Compound  Space group  System  Functional  Remark  Result  expt.
θ-tantalum nitride  -  (11-20) slab, 8.8 Å slab  PBEsol  -  calculated band gap 0.0 eV  bulk TaN (ε, hexagonal, P-62m): band gap = 0 eV (a metal, no gap)
RuWTi₂  P4/mmm  -  optB88-vdW  doubtful: it includes the strain energy of another functional's geometry  formation enthalpy -0.4 eV per atom  -
Cu₂AuTi  Fm-3m  -  EAM (force field)  -  average volume per atom 15 Å^3/atom  -
GaTi₂N  R3m  (11-20) slab, 7.4 Å slab  HISS  -  calculated band gap 0.0 eV  -
zinc-blende cadmium sulphide  -  Ni at the Cd position (Ni_Cd), sublattice concentration 1/16  PBEsol  -  ΔE_sub 1.7 eV  -
Ba2CuTeO6  C2/m  neutral Te vacancy (site 1 of 2), 40-atom cell  r²SCAN+D3(BJ)-ATM  -  net spin magnetic moment per cell 2 μB; largest single-site spin moment (m_max) 0.659 μB  -
InSc₂S  -  (11-20) thin film, approximately 9 Å thick, indexed in the ordered unit cell, with Se on the outermost S sites  HSE06  -  DOS within ~0.2 eV of EF 0.494 states/eV per atom  -
Ni₅Pd₄Co₂  C2/m  -  r²SCAN+rVV10  -  net magnetic moment μ 0.8 μB/atom  -
TaZr₃N₂  Cmcm  neutral N vacancy (V_N) (next to 1 Ta and 5 Zr), 24 atoms per supercell, pure elements as reference  PBEsol  -  defect formation enthalpy ΔHf 4.3 eV  -
perovskite LuGaO3  Pnma  (100) surface, 8.3 Å film  HSE06  -  electron affinity (EA) 3.2 eV  -
zinc-blende gallium antimonide  F-43m  neutral interstitial H (Hᵢ), 32-atom simulation cell  AM05  doubtful  net spin magnetic moment per cell 0.001 μB; largest single-site spin moment (m_max) 0.000 μB  -
SnCuSb  P3m1  (11-20) slab, 6.1 Å slab  PBEsol  -  surface energy 0.6 J/m2  -
Mo₃TaC₂N₂  P-6m2  -  HSE06  -  calculated band gap 0.0 eV  -
InAu₄Si  P-1  (100) slab, 13.4 Å slab  r2SCAN  doubtful: the cells may differ in a second way, such as a distortion that only some of them made, so their differences needn't come from the stated change  DOS within ~0.2 eV of EF 0.311 states/eV per atom  -
AlNiCoTa  F-43m  Nb at the Ta position (Nb_Ta), sublattice concentration 1/8  LDA  doubtful: it includes the strain energy of another functional's geometry  ΔE_sub 0.2 eV  -
CuCoO₃  R-3  -  r2SCAN  without LO-TO splitting  ω_max(Γ) 622 cm-1  -